DFT results

compound	symmetry	case	theory	remark	result
orthorhombic CoYSi2	Cmcm	-	RPBE	not checked against measurements	electron-phonon coupling parameter 0.487; electron–phonon transport coupling parameter λ_tr for current along a 0.478; transport electron-phonon coupling constant λ_tr along b 0.528; transport EPC constant λ_tr (c axis) 0.486; ω_log 18.3 meV
Ni2AuSn4	R-3m	-	r2SCAN + SOC	not checked against measurements	electron-phonon coupling parameter 0.284; electron–phonon transport coupling parameter λ_tr for current along a 0.293; transport EPC constant λ_tr (c axis) 0.301; ω_log 12.2 meV
orthorhombic Nb5B6	Cmmm	with the a axis shorter than b	DFT (r2SCAN)	not checked against measurements	electron-phonon coupling parameter 0.331; electron–phonon transport coupling parameter λ_tr for current along a 0.327; transport electron-phonon coupling constant λ_tr along b 0.342; transport EPC constant λ_tr (c axis) 0.342; ω_log 36.0 meV